Within transition-state theory on r2SCAN-D4//PBE0-D3(BJ), the gas-phase reaction CoCp(CO)2 + H2O → Co(OH)(CO)2 + CpH (remark: not checked against measurements; the saddle lies below the separated products; a ground state's spin is unsure; the products need a change of spin; the barrier from the reactants' complex may be much higher) is found to have a log10 of the reaction frequency per molecule (s⁻¹) in 100 Pa of co-reactant at 200 °C of -13.7, a log10 of the reaction frequency per molecule (s⁻¹) in 100 Pa of co-reactant at 300 °C of -10.8 and a log10 of the reaction frequency per molecule (s⁻¹) in 100 Pa of co-reactant at 400 °C of -8.8.

Within transition-state theory on ωB97M(2)//PBE0-D3(BJ), the gas-phase reaction NbF5 + H2 → NbHF4 + HF (remark: not checked against measurements; the saddle lies below the separated products) is found to have a log10 of the reaction frequency per molecule (s⁻¹) in 100 Pa of co-reactant at 200 °C of -12.7, a log10 of the reaction frequency per molecule (s⁻¹) in 100 Pa of co-reactant at 300 °C of -9.7 and a log10 of the reaction frequency per molecule (s⁻¹) in 100 Pa of co-reactant at 400 °C of -7.7.

Within transition-state theory on ωB97M(2)//PBE0-D3(BJ), the gas-phase reaction Ta(NMe2)5 + HF → TaF(NMe2)4 + HNMe2 (remark: not checked against measurements; the reactants first form a complex; the barrier from the reactants' complex may be much higher) is found to have a log10 of the reaction frequency per molecule (s⁻¹) in 100 Pa of co-reactant at 200 °C of 6.7, a log10 of the reaction frequency per molecule (s⁻¹) in 100 Pa of co-reactant at 300 °C of 6.0 and a log10 of the reaction frequency per molecule (s⁻¹) in 100 Pa of co-reactant at 400 °C of 5.5.

the gas-phase reaction Sn(OiPr)4 + HF → SnF(OiPr)3 + iPrOH was studied in transition-state theory on r2SCAN-D4//PBE0-D3(BJ) (remark: not checked against measurements; the saddle lies below the separated products; the reactants first form a complex; the barrier from the reactants' complex may be much higher), where its log10 of the reaction frequency per molecule (s⁻¹) in 100 Pa of co-reactant at 400 °C equals 6.4.

Within transition-state theory on r2SCAN-D4//PBE0-D3(BJ), the gas-phase reaction VEt4 + NH3 → VEt3(NH2) + C2H6 (remark: not checked against measurements; the barrier from the reactants' complex may be much higher) is found to have a log10 of the reaction frequency per molecule (s⁻¹) in 100 Pa of co-reactant at 200 °C of -5.0, a log10 of the reaction frequency per molecule (s⁻¹) in 100 Pa of co-reactant at 300 °C of -3.8 and a log10 of the reaction frequency per molecule (s⁻¹) in 100 Pa of co-reactant at 400 °C of -2.9.

Within transition-state theory on PBE0-D3(BJ), the gas-phase reaction Ir(MeCp)(CO)2 + H2 → IrH(CO)2 + MeCpH (remark: not checked against measurements; the saddle lies below the separated products; oxidative addition wasn't searched) is found to have a log10 of the reaction frequency per molecule (s⁻¹) in 100 Pa of co-reactant at 200 °C of -12.2, a log10 of the reaction frequency per molecule (s⁻¹) in 100 Pa of co-reactant at 300 °C of -9.5 and a log10 of the reaction frequency per molecule (s⁻¹) in 100 Pa of co-reactant at 400 °C of -7.5.

the gas-phase reaction ZnF2 + H2O → ZnF(OH) + HF was studied in transition-state theory on PBE0-D3(BJ) (remark: not checked against measurements; the saddle lies below the separated products; the reactants first form a complex; the barrier from the reactants' complex may be much higher), where its log10 of the reaction frequency per molecule (s⁻¹) in 100 Pa of co-reactant at 200 °C equals 4.9, its log10 of the reaction frequency per molecule (s⁻¹) in 100 Pa of co-reactant at 300 °C equals 5.2 and its log10 of the reaction frequency per molecule (s⁻¹) in 100 Pa of co-reactant at 400 °C equals 5.0.

Within transition-state theory on PBE0-D3(BJ), the gas-phase reaction SiH2Br2 + HF → SiH2FBr + HBr (remark: not checked against measurements; the barrier from the reactants' complex may be much higher) is found to have a log10 of the reaction frequency per molecule (s⁻¹) in 100 Pa of co-reactant at 200 °C of -7.4, a log10 of the reaction frequency per molecule (s⁻¹) in 100 Pa of co-reactant at 300 °C of -5.5 and a log10 of the reaction frequency per molecule (s⁻¹) in 100 Pa of co-reactant at 400 °C of -4.2.

Within transition-state theory on r2SCAN-D4//PBE0-D3(BJ), the gas-phase reaction Hf(OEt)4 + HF → HfF(OEt)3 + EtOH (remark: not checked against measurements; the saddle lies below the separated products; the reactants first form a complex; the barrier from the reactants' complex may be much higher) is found to have a log10 of the reaction frequency per molecule (s⁻¹) in 100 Pa of co-reactant at 300 °C of 6.1 and a log10 of the reaction frequency per molecule (s⁻¹) in 100 Pa of co-reactant at 400 °C of 5.4.

Within transition-state theory on CCSD(T)//PBE0-D3(BJ), the gas-phase reaction SiH2I2 + HF → SiHFI2 + H2 (remark: not checked against measurements; the barrier from the reactants' complex may be much higher) is found to have a log10 of the reaction frequency per molecule (s⁻¹) in 100 Pa of co-reactant at 200 °C of -12.3, a log10 of the reaction frequency per molecule (s⁻¹) in 100 Pa of co-reactant at 300 °C of -9.6 and a log10 of the reaction frequency per molecule (s⁻¹) in 100 Pa of co-reactant at 400 °C of -7.6.

Within transition-state theory on r2SCAN-D4//PBE0-D3(BJ), the gas-phase reaction AlHMe2 + HF → AlHMeF + CH4 (remark: not checked against measurements; the reactants first form a complex; the barrier from the reactants' complex may be much higher) is found to have a log10 of the reaction frequency per molecule (s⁻¹) in 100 Pa of co-reactant at 300 °C of 6.5 and a log10 of the reaction frequency per molecule (s⁻¹) in 100 Pa of co-reactant at 400 °C of 6.0.

the gas-phase reaction Si2H6 + NH3 → SiH2(SiH3)(NH2) + H2 was studied in transition-state theory on PBE0-D3(BJ) (remark: not checked against measurements; the barrier from the reactants' complex may be much higher), where its log10 of the reaction frequency per molecule (s⁻¹) in 100 Pa of co-reactant at 200 °C equals -13.1, its log10 of the reaction frequency per molecule (s⁻¹) in 100 Pa of co-reactant at 300 °C equals -10.3 and its log10 of the reaction frequency per molecule (s⁻¹) in 100 Pa of co-reactant at 400 °C equals -8.2.

the gas-phase reaction Zn(NEt2)2 + H2S → Zn(NEt2)(SH) + HNEt2 was studied in transition-state theory on CCSD(T)//PBE0-D3(BJ) (remark: not checked against measurements; the reactants first form a complex; the barrier from the reactants' complex may be much higher), where its log10 of the reaction frequency per molecule (s⁻¹) in 100 Pa of co-reactant at 200 °C equals 2.7, its log10 of the reaction frequency per molecule (s⁻¹) in 100 Pa of co-reactant at 300 °C equals 2.6 and its log10 of the reaction frequency per molecule (s⁻¹) in 100 Pa of co-reactant at 400 °C equals 2.6.

Within transition-state theory on r2SCAN-D4//PBE0-D3(BJ), the gas-phase reaction SiH2Cl2 + NH3 → SiH2Cl(NH2) + HCl (remark: not checked against measurements; the saddle lies below the separated products; the barrier from the reactants' complex may be much higher) is found to have a log10 of the reaction frequency per molecule (s⁻¹) in 100 Pa of co-reactant at 200 °C of -0.9, a log10 of the reaction frequency per molecule (s⁻¹) in 100 Pa of co-reactant at 300 °C of -0.3 and a log10 of the reaction frequency per molecule (s⁻¹) in 100 Pa of co-reactant at 400 °C of 0.1.

the gas-phase reaction Hf(MeCp)2Me(OMe) + H2O → Hf(MeCp)2(OH)(OMe) + CH4 was studied in transition-state theory on CCSD(T)//PBE0-D3(BJ) (remark: not checked against measurements; the barrier from the reactants' complex may be much higher), where its log10 of the reaction frequency per molecule (s⁻¹) in 100 Pa of co-reactant at 200 °C equals -4.8, its log10 of the reaction frequency per molecule (s⁻¹) in 100 Pa of co-reactant at 300 °C equals -3.6 and its log10 of the reaction frequency per molecule (s⁻¹) in 100 Pa of co-reactant at 400 °C equals -2.8.

Within transition-state theory on r2SCAN-D4//PBE0-D3(BJ), the gas-phase reaction GeCp2 + H2O → GeCp(OH) + CpH (remark: not checked against measurements; the barrier from the reactants' complex may be much higher) is found to have a log10 of the reaction frequency per molecule (s⁻¹) in 100 Pa of co-reactant at 200 °C of -1.6, a log10 of the reaction frequency per molecule (s⁻¹) in 100 Pa of co-reactant at 300 °C of -1.0 and a log10 of the reaction frequency per molecule (s⁻¹) in 100 Pa of co-reactant at 400 °C of -0.5.

Within transition-state theory on PBE0-D3(BJ), the gas-phase reaction TiCp2Cl2 + SiH4 → TiCp2HCl + SiH3Cl (remark: not checked against measurements) is found to have a log10 of the reaction frequency per molecule (s⁻¹) in 100 Pa of co-reactant at 200 °C of -9.5, a log10 of the reaction frequency per molecule (s⁻¹) in 100 Pa of co-reactant at 300 °C of -7.4 and a log10 of the reaction frequency per molecule (s⁻¹) in 100 Pa of co-reactant at 400 °C of -5.9.

Within transition-state theory on PBE0-D3(BJ), the gas-phase reaction Sb(NEtMe)3 + NH3 → Sb(NH2)(NEtMe)2 + HNEtMe (remark: not checked against measurements; the barrier from the reactants' complex may be much higher) is found to have a log10 of the reaction frequency per molecule (s⁻¹) in 100 Pa of co-reactant at 200 °C of -5.8, a log10 of the reaction frequency per molecule (s⁻¹) in 100 Pa of co-reactant at 300 °C of -4.4 and a log10 of the reaction frequency per molecule (s⁻¹) in 100 Pa of co-reactant at 400 °C of -3.4.

Within transition-state theory on PBE0-D3(BJ), the gas-phase reaction GeEt4 + HF → GeEt3F + C2H6 (remark: not checked against measurements; the barrier from the reactants' complex may be much higher) is found to have a log10 of the reaction frequency per molecule (s⁻¹) in 100 Pa of co-reactant at 200 °C of -12.1, a log10 of the reaction frequency per molecule (s⁻¹) in 100 Pa of co-reactant at 300 °C of -9.4 and a log10 of the reaction frequency per molecule (s⁻¹) in 100 Pa of co-reactant at 400 °C of -7.5.

Within transition-state theory on ωB97M-V//PBE0-D3(BJ), the gas-phase reaction Ta(NEt2)5 + HF → TaF(NEt2)4 + HNEt2 (remark: not checked against measurements; the barrier from the reactants' complex may be much higher) is found to have a log10 of the reaction frequency per molecule (s⁻¹) in 100 Pa of co-reactant at 200 °C of 1.6, a log10 of the reaction frequency per molecule (s⁻¹) in 100 Pa of co-reactant at 300 °C of 1.7 and a log10 of the reaction frequency per molecule (s⁻¹) in 100 Pa of co-reactant at 400 °C of 1.8.

Within transition-state theory on r2SCAN-D4//PBE0-D3(BJ), the gas-phase reaction HfI4 + H2S → HfI3(SH) + HI (remark: not checked against measurements; the barrier from the reactants' complex may be much higher) is found to have a log10 of the reaction frequency per molecule (s⁻¹) in 100 Pa of co-reactant at 200 °C of -2.9, a log10 of the reaction frequency per molecule (s⁻¹) in 100 Pa of co-reactant at 300 °C of -1.8 and a log10 of the reaction frequency per molecule (s⁻¹) in 100 Pa of co-reactant at 400 °C of -1.0.

the gas-phase reaction PdCp(allyl) + H2O → PdCp(OH) + propene was studied in transition-state theory on PBE0-D3(BJ) (remark: not checked against measurements; the saddle lies below the separated products; a ground state's spin is unsure; the products need a change of spin; the barrier from the reactants' complex may be much higher), where its log10 of the reaction frequency per molecule (s⁻¹) in 100 Pa of co-reactant at 200 °C equals -8.0, its log10 of the reaction frequency per molecule (s⁻¹) in 100 Pa of co-reactant at 300 °C equals -6.2 and its log10 of the reaction frequency per molecule (s⁻¹) in 100 Pa of co-reactant at 400 °C equals -4.9.

Within transition-state theory on r2SCAN-D4//PBE0-D3(BJ), the gas-phase reaction Ga(tBu)3 + H2O → Ga(tBu)2(OH) + isobutane (remark: not checked against measurements; the barrier from the reactants' complex may be much higher) is found to have a log10 of the reaction frequency per molecule (s⁻¹) in 100 Pa of co-reactant at 200 °C of -0.3, a log10 of the reaction frequency per molecule (s⁻¹) in 100 Pa of co-reactant at 300 °C of 0.1 and a log10 of the reaction frequency per molecule (s⁻¹) in 100 Pa of co-reactant at 400 °C of 0.5.

the gas-phase reaction SiHCl3 + H2O → SiHCl2(OH) + HCl was studied in transition-state theory on PBE0-D3(BJ) (remark: not checked against measurements; the barrier from the reactants' complex may be much higher), where its log10 of the reaction frequency per molecule (s⁻¹) in 100 Pa of co-reactant at 200 °C equals -4.8, its log10 of the reaction frequency per molecule (s⁻¹) in 100 Pa of co-reactant at 300 °C equals -3.5 and its log10 of the reaction frequency per molecule (s⁻¹) in 100 Pa of co-reactant at 400 °C equals -2.6.

Within transition-state theory on r2SCAN-D4//PBE0-D3(BJ), the gas-phase reaction Hf(NEt2)4 + NH3 → Hf(NH2)(NEt2)3 + HNEt2 (remark: not checked against measurements; the barrier from the reactants' complex may be much higher) is found to have a log10 of the reaction frequency per molecule (s⁻¹) in 100 Pa of co-reactant at 200 °C of 0.2, a log10 of the reaction frequency per molecule (s⁻¹) in 100 Pa of co-reactant at 300 °C of 0.5 and a log10 of the reaction frequency per molecule (s⁻¹) in 100 Pa of co-reactant at 400 °C of 0.8.

the gas-phase reaction BMe3 + H2S → BMe2(SH) + CH4 was studied in transition-state theory on r2SCAN-D4//PBE0-D3(BJ) (remark: not checked against measurements; the barrier from the reactants' complex may be much higher), where its log10 of the reaction frequency per molecule (s⁻¹) in 100 Pa of co-reactant at 200 °C equals -6.4, its log10 of the reaction frequency per molecule (s⁻¹) in 100 Pa of co-reactant at 300 °C equals -4.9 and its log10 of the reaction frequency per molecule (s⁻¹) in 100 Pa of co-reactant at 400 °C equals -3.8.

the gas-phase reaction MoO2(Me-amd)2 + NH3 → MoO2(NH2)(Me-amd) + HMe-amd (Me-amd: N,N'-dimethylacetamidinato) was studied in transition-state theory on PBE0-D3(BJ) (remark: not checked against measurements; the saddle lies below the separated products; the barrier from the reactants' complex may be much higher), where its log10 of the reaction frequency per molecule (s⁻¹) in 100 Pa of co-reactant at 200 °C equals -0.5, its log10 of the reaction frequency per molecule (s⁻¹) in 100 Pa of co-reactant at 300 °C equals -0.2 and its log10 of the reaction frequency per molecule (s⁻¹) in 100 Pa of co-reactant at 400 °C equals 0.0.

the gas-phase reaction SiHCl3 + HF → SiFCl3 + H2 was studied in transition-state theory on ωB97M(2)//PBE0-D3(BJ) (remark: not checked against measurements; the barrier from the reactants' complex may be much higher), where its log10 of the reaction frequency per molecule (s⁻¹) in 100 Pa of co-reactant at 200 °C equals -13.1, its log10 of the reaction frequency per molecule (s⁻¹) in 100 Pa of co-reactant at 300 °C equals -10.3 and its log10 of the reaction frequency per molecule (s⁻¹) in 100 Pa of co-reactant at 400 °C equals -8.3.

the gas-phase reaction GaF3 + H2O → GaF2(OH) + HF was studied in transition-state theory on PBE0-D3(BJ) (remark: not checked against measurements; the saddle lies below the separated products; the reactants first form a complex; the barrier from the reactants' complex may be much higher), where its log10 of the reaction frequency per molecule (s⁻¹) in 100 Pa of co-reactant at 200 °C equals 5.8, its log10 of the reaction frequency per molecule (s⁻¹) in 100 Pa of co-reactant at 300 °C equals 6.1 and its log10 of the reaction frequency per molecule (s⁻¹) in 100 Pa of co-reactant at 400 °C equals 5.7.

Within transition-state theory on PBE0-D3(BJ), the gas-phase reaction Ta(NEtMe)5 + HF → TaF(NEtMe)4 + HNEtMe (remark: not checked against measurements; the reactants first form a complex; the barrier from the reactants' complex may be much higher) is found to have a log10 of the reaction frequency per molecule (s⁻¹) in 100 Pa of co-reactant at 200 °C of 3.6, a log10 of the reaction frequency per molecule (s⁻¹) in 100 Pa of co-reactant at 300 °C of 3.2 and a log10 of the reaction frequency per molecule (s⁻¹) in 100 Pa of co-reactant at 400 °C of 3.0.

Within transition-state theory on ωB97M(2)//PBE0-D3(BJ), the gas-phase reaction AlMeCl2 + H2O → AlCl2(OH) + CH4 (remark: not checked against measurements; the reactants first form a complex; the barrier from the reactants' complex may be much higher) is found to have a log10 of the reaction frequency per molecule (s⁻¹) in 100 Pa of co-reactant at 200 °C of 2.8, a log10 of the reaction frequency per molecule (s⁻¹) in 100 Pa of co-reactant at 300 °C of 2.7 and a log10 of the reaction frequency per molecule (s⁻¹) in 100 Pa of co-reactant at 400 °C of 2.7.

Within transition-state theory on CCSD(T)//PBE0-D3(BJ), the gas-phase reaction Rh(MeCp)(C2H4)2 + H2 → RhH(C2H4)2 + MeCpH (remark: not checked against measurements; the saddle lies below the separated products; oxidative addition wasn't searched) is found to have a log10 of the reaction frequency per molecule (s⁻¹) in 100 Pa of co-reactant at 200 °C of -15.7, a log10 of the reaction frequency per molecule (s⁻¹) in 100 Pa of co-reactant at 300 °C of -12.2 and a log10 of the reaction frequency per molecule (s⁻¹) in 100 Pa of co-reactant at 400 °C of -9.8.